Compound & Case & Method & Remark & Result \\
\hline
a-SiO2 with a surface OH coverage of 4.1 per nm² & reaction OH* + phenol → OPh* + H2O, 1.45 nm² cell & ωB97M-V//r2SCAN+rVV10 & r2SCAN+rVV10 missed its lab check on barriers; one patch of a glass that a learned potential made; the adsorbed and transition states count from slightly different forms of the surface; the slab has a lower form & activation barrier (from the adsorbed state) 1.58 eV \\
amorphous Si3N4 with 4.3 NH2 and 4.3 NH per nm² & reaction C2F3O2* + H2 → CF3COOH + H* at a full inhibitor layer of CF3COOH (bound by CF3COOH + NH2* → C2O2F3* + NH3; 3.4 per nm²), 1.16 nm² cell & optB88-vdW//r2SCAN+rVV10 & r2SCAN+rVV10 missed its lab check on layers' densities and losses; its edge-sharing tetrahedra may be unusually reactive; one patch of a glass that a learned potential made; the slab has a lower form & activation barrier (from the adsorbed state) 2.00 eV; transition-state energy (relative to the separated reactants) 1.85 eV; reaction energy (from the separated reactants to the adsorbed products) 0.22 eV; reaction energy (from the separated reactants to the separated products) 1.16 eV; desorption energy of the gaseous product 0.94 eV \\
dimerized Si(100)-(2×1) surface saturated with one Cl atom per dimer atom & reaction BCl3 → BCl2* + Cl* (opening one of the surface's Si-Si bonds), 1.18 nm² cell & optB88-vdW//r2SCAN+rVV10 & r2SCAN+rVV10 missed its lab check on barriers & activation barrier (from the adsorbed state) 2.77 eV; transition-state energy (relative to the separated reactants) 2.43 eV \\
dimerized Si0.5Ge0.5(100)-2×1 with one H adsorbed at each end of every dimer & reaction Si-H* + Ti(OiPr)4 → Si-Ti(OiPr)3* + iPrOH (ligand exchange on a hydrogen-ended surface), 1.22 nm² cell & ωB97M-V//r2SCAN+rVV10 & not checked against measurements; crowded by its periodic images; one random arrangement of the alloy & activation barrier (from the adsorbed state) 1.40 eV; transition-state energy (relative to the separated reactants) 0.43 eV; reverse barrier (from the adsorbed products) 0.56 eV \\
hydroxylated m-ZrO2(-111) with 4.5 bridging OH/nm² & reaction butanal → C4H7O* + H* (as an enolate), 1.33 nm² cell & HSE06-D3(BJ)//r2SCAN+rVV10 & r2SCAN+rVV10 missed its lab check on barriers; includes a rearrangement of the surface & activation barrier (from the adsorbed state) 0.52 eV \\
bilayer-stepped 4H-SiC(0001):H surface & reaction CH3(g) + H* → CH4(g) (abstraction by a radical) at a surface C atom at a step's edge, 2.62 nm² cell & RPBE//r2SCAN+rVV10 & r2SCAN+rVV10 missed its lab check on barriers & activation barrier (from the adsorbed state) 0.51 eV; transition-state energy (relative to the separated reactants) 0.55 eV; reverse barrier (from the adsorbed products) 0.88 eV; overall barrier (largest rise from any state to a later one, desorption included) 0.55 eV \\
a-Al2O3 with a surface OH coverage of 7.2 per nm² & reaction SiH3(nBu) → SiH2(nBu)* + H* (SiH3(nBu) = butylsilane), 1.11 nm² cell & ωB97M-V//r2SCAN+rVV10 & r2SCAN+rVV10 missed its lab check on barriers; includes a surface proton's move; one patch of a glass that a learned potential made; the slab has a lower form & activation barrier (from the adsorbed state) 0.96 eV \\